Calculations on In8AsP3Sb4 [C2] with PET-OMAD-S (machine-learned potential) (remark: without LO-TO splitting) yield a highest-frequency Γ mode without LO–TO splitting of 306 1/cm.
Calculations on Sc2CF2 [R-3m] with rev-vdW-DF2 yield an elastic tensor component C33 of 42.29 GPa, an elastic tensor component C44 of 11.46 GPa and a Poisson's ratio (Hill) of 0.235.
Calculations on Ba2InGaO5 (barium indium gallium oxide) [Cm] (under biaxial strain of +1% in the (001) plane) with DFT-PBEsol yield an E(ε) − E(0) of 1.359 meV atom⁻¹ and an average in-plane stress (σxx + σyy)/2 (tensile > 0) of 1.499 GPa.
Calculations on Al2CsAgO4 [P-6m2] with RPA@r²SCAN yield an E_form of -2.06 eV per atom.
With DFT-HSE06, we obtain for Zn2TeSO8 [P-4m2] a computed direct gap Eg,dir of 4.476 eV.
Calculations on tetragonal ZnV2O4 with DFT-r2SCAN yield an optical reflectivity at a wavelength of 589 nm of 15.65 %, a real refractive index (589 nm) of 2.280, an extinction coefficient at 589 nm of 0.230, a real refractive index (193 nm) of 2.856 and an extinction coefficient at 193 nm of 1.014.
Calculations on GePbC2 [P3m1] with r²SCAN+rVV10 yield an E_form of 0.99 eV per atom.
With DFT-r2SCAN, we obtain for BaOCl [C2/m] (remark: doubtful) a hole effective mass (harmonic mean over directions) of 6.418 m_e.